* NaScTe2 in No. 166: r²SCAN+rVV10 shifted to the HSE06 gap refractive index at 589 nm (across c) 3.70, refractive index at 589 nm (along c) 2.86
* Sr4SbAsBr2 in No. 10: r²SCAN+rVV10 shifted to the HSE06 gap refractive index at 589 nm (perpendicular to the bc plane) 2.73, refractive index at 589 nm (along b) 2.84, refractive index at 589 nm (along c) 3.02
* C12H12BIN2O3 in No. 2: r²SCAN+rVV10 shifted to the HSE06 gap refractive index at 589 nm (at 41° from b) 1.56, refractive index at 589 nm (at 28° from a) 1.93, refractive index at 589 nm (at 21° from c) 2.06
* Bi4HgSeS6 in No. 12: r²SCAN+rVV10 shifted to the HSE06 gap refractive index at 589 nm (at 32° from c) 3.92, refractive index at 589 nm (at 15° from a) 4.43, refractive index at 589 nm (along b) 4.99
* KCo(SO4)2 in No. 12: r²SCAN+U shifted to the HSE06 gap refractive index at 589 nm (at 23° from c) 1.89, refractive index at 589 nm (at 19° from a) 1.99, refractive index at 589 nm (at 12° from b) 2.04
* AlSiP in R3m: r²SCAN shifted to the HSE06 gap refractive index at 589 nm (across c) 3.25, refractive index at 589 nm (along c) 3.32
* NaYW2O8 in No. 82: r²SCAN shifted to the HSE06 gap refractive index at 589 nm (across c) 2.07, refractive index at 589 nm (along c) 2.01
* BaWN3 in No. 1: r²SCAN shifted to the HSE06 gap refractive index at 589 nm (at 28° from b) 2.41, refractive index at 589 nm (at 20° from a) 2.60, refractive index at 589 nm (at 21° from c) 3.57
* SrAgBiF6 in No. 102: r²SCAN shifted to the HSE06 gap refractive index at 589 nm (across c) 1.58, refractive index at 589 nm (along c) 1.62
* C11H17NO9Zn in No. 1: r²SCAN+rVV10 shifted to the HSE06 gap refractive index at 589 nm (at 30° from a) 1.52, refractive index at 589 nm (nearly perpendicular to the ab plane) 1.75, refractive index at 589 nm (at 48° from b) 1.78
* La2S3 in No. 62: r²SCAN+rVV10 shifted to the HSE06 gap refractive index at 589 nm (along a) 2.87, refractive index at 589 nm (along b) 2.84, refractive index at 589 nm (along c) 2.89; vs experiment: La2S3 (phase not stated): refractive index 2.85 (at 589 nm); La2S3 (γ, Th3P4-defect structure, I-43d): refractive index 2.8 (at 550 nm)
* Nb3Si(PO4)6 in No. 146: r²SCAN shifted to the HSE06 gap refractive index at 589 nm (across c) 1.67, refractive index at 589 nm (along c) 1.35
* Ca3VBr8 in No. 166: r²SCAN+U+rVV10 shifted to the HSE06 gap refractive index at 589 nm (across c) 1.84, refractive index at 589 nm (along c) 1.80
* Bi2O3 in P1: r²SCAN shifted to the HSE06 gap refractive index at 589 nm (at 43° from c) 2.49, refractive index at 589 nm (at 23° from a) 2.57, refractive index at 589 nm (at 53° from c) 2.60
* Se2Br2 in P21/c: r²SCAN+rVV10 shifted to the HSE06 gap refractive index at 589 nm (along b) 2.35, refractive index at 589 nm (at 12° from c) 2.47, refractive index at 589 nm (at 18° from a) 2.96
* Cs3KCd2Pb2 in Pm: r²SCAN shifted to the HSE06 gap + SOC refractive index at 589 nm (at 52° from c) 3.44, refractive index at 589 nm (along b) 3.21, refractive index at 589 nm (at 35° from a) 2.48
* CaHf15O31 in No. 1: r²SCAN shifted to the HSE06 gap refractive index at 589 nm (at 29° from b) 2.09, refractive index at 589 nm (at 29° from a) 2.10, refractive index at 589 nm (at 9° from c) 2.14
* CaLa2Cr2Ti2O12 in No. 5: r²SCAN+U shifted to the HSE06 gap refractive index at 589 nm (along b) 2.33, refractive index at 589 nm (at 16° from a) 2.72, refractive index at 589 nm (at 16° from c) 2.76
* RbAl(NH2)4 in No. 85: r²SCAN+rVV10 shifted to the HSE06 gap refractive index at 589 nm (across c) 1.66, refractive index at 589 nm (along c) 1.63
* Rb2Er2TeS6 in C2/m: r²SCAN+rVV10 shifted to the HSE06 gap refractive index at 589 nm (perpendicular to the ab plane) 2.49, refractive index at 589 nm (along a) 2.81, refractive index at 589 nm (along b) 2.83
* CeYSe3 in No. 63: r²SCAN+rVV10 shifted to the HSE06 gap refractive index at 589 nm (along a) 2.80, refractive index at 589 nm (along b) 2.68, refractive index at 589 nm (along c) 2.68
* Rb3BiV2O8 in No. 164: r²SCAN shifted to the HSE06 gap refractive index at 589 nm (across c) 2.00, refractive index at 589 nm (along c) 2.02
* C12H10Cl2CuN2O5 in P-1: r²SCAN+rVV10 shifted to the HSE06 gap refractive index at 589 nm (at 36° from a) 1.57, refractive index at 589 nm (at 52° from c) 2.00, refractive index at 589 nm (at 18° from b) 2.08
* FrMgNiF6 in No. 74: r²SCAN+U shifted to the HSE06 gap refractive index at 589 nm (along a) 1.64, refractive index at 589 nm (along b) 1.55, refractive index at 589 nm (along c) 1.63